orthorhombic Ba₆Tl₅ (space group Immm)
functional: r2SCAN
plasma energy: 1.57 eV
rms band velocity at the Fermi level: 3.14 ×10⁵ m/s
ρλ: 71.0 ×10⁻¹⁶ Ω m²
minimum plasma frequency: 1.19 eV
ωp,max: 1.79 eV
electrical resistivity times electron mean free path (ρ·λ) for transport along the best axis: 54.7 ×10⁻¹⁶ Ω m²

cubic CrMn₂Ru (space group Fm3̄m)
functional: r2SCAN
Fermi-level DOS projected onto Cr 3d orbitals (per eV per Cr atom): 0.23
Fermi-level DOS projected onto Mn 3d orbitals (per eV per Mn atom): 0.17
Fermi-level DOS projected onto Ru 4d orbitals (per eV per Ru atom): 0.51

cubic BaAg₄In (space group F4̄3m)
functional: r2SCAN
average atomic basin volume of barium from Bader analysis: 24.4 Å3
average atomic basin volume of silver from Bader analysis: 21.1 Å3
average atomic basin volume of indium from Bader analysis: 27.2 Å3

CsTl4Cl5 (space group Immm)
functional: r2SCAN+rVV10
formation energy per atom: -1.39 eV/atom

monoclinic Y₂Au₅F₂₁ (space group P2/c)
functional: r2SCAN
electron DOS mass mde: 6.2 mₑ
effective density of states in the conduction band at 300 K: 3.8e+20 cm⁻³
spacing of the two lowest CBs: 0.00 eV
hole eff. mass: 28 mₑ
valence-band density-of-states effective mass: 20 mₑ
VB effective density of states at 300 K: 2.2e+21 cm⁻³

monoclinic C₁₅H₁₂ClN₃O₅ (space group P2₁)
functional: r2SCAN+rVV10
n(N 2p) per atom summed over filled states: 2.8
band center ε_2p − E_VBM of occupied N states: -6.86 eV
n(Cl 3p) per atom summed over filled states: 5.1
band center ε_3p − E_VBM of occupied Cl states: -3.77 eV

orthorhombic Y₄UP₅ (space group Immm)
functional: r2SCAN
mean atomic volume: 22.9 Å^3/atom

Sc6Ag5 (space group Immm)
functional: r2SCAN
mean atomic volume: 21.0 Å^3/atom

orthorhombic CsYCoS₃ (space group Cmcm)
functional: r2SCAN+rVV10
effective mass of electrons: 3.30 mₑ

BaMgZn2Al (space group I4mm)
functional: r2SCAN
mean atomic volume: 24.6 Å^3/atom

orthorhombic BaAsF (space group Cmcm)
functional: r2SCAN+rVV10
11 component of the elastic stiffness tensor in Voigt notation: 84.4 GPa
12 component of the elastic stiffness tensor in Voigt notation: 44.9 GPa
13 component of the elastic stiffness tensor in Voigt notation: 28.8 GPa
22 component of the elastic stiffness tensor in Voigt notation: 64.9 GPa
23 component of the elastic stiffness tensor in Voigt notation: 26.8 GPa
33 component of the elastic stiffness tensor in Voigt notation: 100 GPa

NaLi3Ti2O6 (space group C2/m)
functional: r2SCAN
abs(CQ) for Ti: 8.98 MHz
maximum titanium nuclear quadrupole resonance (NQR) frequency: 1.92 MHz